Computed values

InNi9Mn2 in P4/mmm by DFT-r2SCAN → volume magnetization μ_0M 1.00 T, degree of spin polarisation at the Fermi energy -29 %
CuNi3Zr4 in Pmm2 by DFT-r2SCAN → volume magnetization μ_0M 0.032 T, degree of spin polarisation at the Fermi energy 9 %
NpKRb2F6 in P21/c by DFT-r2SCAN → volume magnetization μ_0M 0.22 T
PuTl2O2F4 in C2/m by r2SCAN+U → volume magnetization μ_0M 0.15 T
VF3 in I41/a by r2SCAN+U → volume magnetization μ_0M 0.33 T
Cu2Pt2Fe in C2/m by DFT-r2SCAN → volume magnetization μ_0M 0.66 T, degree of spin polarisation at the Fermi energy -25 %
UCaSi2O7 in C2 by r2SCAN+U → volume magnetization μ_0M 0.16 T
Al2Eu3Ge4 in C2/m by DFT-r2SCAN → volume magnetization μ_0M 1.19 T, degree of spin polarisation at the Fermi energy 89 %
Ba2CaPdO6 in Fm-3m by DFT-r2SCAN → volume magnetization μ_0M 0.16 T, degree of spin polarisation at the Fermi energy -100 %
Pt4Ni7 in P-1 by DFT-r2SCAN → volume magnetization μ_0M 0.60 T, degree of spin polarisation at the Fermi energy -64 %
Mn5CdBr12 in C2/m by r2SCAN+U+rVV10 → volume magnetization μ_0M 0.12 T
PuI3 in Cmcm by r2SCAN+rVV10 → volume magnetization μ_0M 0.39 T
Np2PdRbS4 in Cmcm by DFT-r2SCAN → volume magnetization μ_0M 0.41 T, degree of spin polarisation at the Fermi energy 68 %
Cu2MgInS4 in I-42m by DFT-r2SCAN → volume magnetization μ_0M 0.036 T, degree of spin polarisation at the Fermi energy -36 %
PtNi4Co in Imma by DFT-r2SCAN → volume magnetization μ_0M 0.88 T, degree of spin polarisation at the Fermi energy -75 %
Ru3V3Si2 in R3m by DFT-r2SCAN → volume magnetization μ_0M 0.12 T, degree of spin polarisation at the Fermi energy -80 %